First-principles data

r²SCAN gives Ga at the Co position (Ga_{Co}) in CoFe6Ge in P4/mmm (on 1 of 4 sublattice sites) a substitutional energy of 0.22 eV. PBEsol predicts that a neutral O vacancy (V_{O}) in RuYPO in P4/nmm (32-site supercell) has an average DOS within approximately ±0.4 eV of the Fermi level of 0.281 states/eV per atom. rVV10 predicts that Sr at the In position (Sr_{In}) in InSiTe3 in P-31m (on 1 of 6 sublattice sites) (remark: doubtful) has a substitutional energy of -1.84 eV. HSE06 gives the (11-20) surface of Zr2S3 in R-3 (9.2 Å film) a vacuum work function of 4.62 eV. LDA gives Al3CuNi2 in P4/mmm (remark: doubtful: it includes the strain energy of another functional's geometry) a ΔE_f of -0.55 eV atom⁻¹. r2SCAN+SOC gives a neutral Pt-on-Sc antisite (4-fold site) in Sc6PtSe2 in P-62m (27-atom cell, from the pure elements) (remark: doubtful: it includes the strain energy of another functional's geometry) a formation enthalpy of -0.90 eV. r²SCAN predicts that In3Se4(010) in C2/m (9.9 Å thick film) has a surface energy of 0.31 J/m2. r2SCAN+D3(BJ) predicts that ReMoS2Se2 in Pm has an average interlayer spacing of 6.372 Å. PET-OMat-S (machine-learned potential) gives Zn3Pt2Pd2Mn in Pmmm a G_H of 56.29 GPa, an aggregate Young's modulus Y (VRH) of 150.2 GPa, a highest Gamma-point phonon wavenumber of the calculated cell of 215.2 1/cm, an enthalpy of mixing ΔH_mix from the Pmmm end members MnPd4Zn3 and MnPt4Zn3 of -2.430 meV/atom, a polycrystalline Poisson's ratio ν (Hill average) of 0.335 and a polycrystalline P-wave velocity of 4.330 km s⁻¹. WC predicts that VNbTa3 in C2/m has an average DOS within approximately ±0.4 eV of the Fermi level of 1.409 states/eV per atom. r2SCAN+D3(BJ) predicts that ZnCu2RuY4(11-20) in R-3m (9.7 Å thick film) (remark: doubtful: it includes the strain energy of another functional's geometry) has a surface energy of 1.41 J/m2. GAM gives the neutral Cu interstitial (Cu_{i}) in MnS2O6F2 (manganese(II) fluorosulfate) in P-3 (33-site supercell) a total magnetization of the cell of 14 μB and a maximum local spin moment of 4.609 μB.